Simulation summary

Task: estimate the HSE06 result for the brownmillerite-type Sr2In2O5 (010) surface (top layer a half-occupied layer of O, then O, from the bulk band edges).
Answer: electron affinity 4.12 eV

Task: estimate the HSE06 result for the (001) surface of BaMg2O3 (space group Immm) (ending in Mg over O, from the bulk band edges).
Answer: electron affinity 0.33 eV

Q: What does HSE06 give for the (001) surface of Pr(HF)(BF4)2F (space group P21/m) (ending in half a plane of F over F, from the bulk band edges) (remark: 4f levels left out)?
A: The electron affinity is 2.50 eV.

Q: What does HSE06 give for the cubic ZrOS (111) surface (top layer 3 S, then 3 Zr, from the bulk band edges)?
A: The electron affinity is 4.00 eV.

Q: What does r²SCAN+U give for the (001) face of magnesium gallium vanadium oxide (MgGaVO4) (space group Imma) (top layer Ga, then V2O4, from the bulk band edges)?
A: The electron affinity is 3.37 eV.

Q: What does HSE06 give for the CuAl3As2Se2 (001) surface (space group P-4m2) (top layer a half-occupied layer of Cu, then Se, from the bulk band edges)?
A: The electron affinity is 3.42 eV.

Task: estimate the HSE06 result for the (101) face of copper tin iridium sulfide (CuSnIrS4) (space group Imma) (top layer Cu, then 2 S, from the bulk band edges).
Answer: electron affinity 4.89 eV

Task: estimate the HSE06 result for the (101) face of strontium gallium niobium oxide (Sr2GaNbO6) (space group I4/m) (top layer a half-occupied layer of Ga, then O, from the bulk band edges).
Answer: electron affinity 0.84 eV

Task: estimate the r2SCAN result for the (100) face of thallium fluoride (TlF3) (space group Pnma) (top layer F, then 2 F, Tl and F, from the bulk band edges).
Answer: electron affinity 8.71 eV

Q: What does HSE06 give for the (110) surface of stannite Cu2CdSiTe4 (space group I-42m) (ending in half a plane of Cu over Te, from the bulk band edges)?
A: The electron affinity is 4.14 eV.

Task: estimate the r2SCAN result for the beta-ZnB4O7 (110) surface (top layer BO, then 3 O, from the bulk band edges).
Answer: electron affinity 1.08 eV

Task: estimate the HSE06 result for the Y3AsO6 (110) surface (space group Cmc2_1) (top layer Y, then O, from the bulk band edges).
Answer: electron affinity 1.49 eV

Q: What does r²SCAN+rVV10 give for the (110) face of barium zirconium sulfide (Ba3ZrS5) (space group I4/mcm) (top layer Ba2S2, then BaS2, from the bulk band edges)?
A: The electron affinity is 2.82 eV.

Q: What does HSE06 give for the NaGe3P3 (110) surface (space group Pmc2_1) (top layer P, then Na, from the bulk band edges)?
A: The electron affinity is 3.23 eV.

Task: estimate the HSE06 result for the (101) face of copper beryllium gallium sulfide (CuBe2GaS4) (space group I-42m) (top layer a half-occupied layer of Cu, then S, from the bulk band edges).
Answer: electron affinity 2.78 eV

Task: estimate the r²SCAN+rVV10 result for the (110) face of bismuth indium sulfide (Bi3InS6) (space group Cmc2_1) (top layer S, then Bi, from the bulk band edges).
Answer: electron affinity 4.38 eV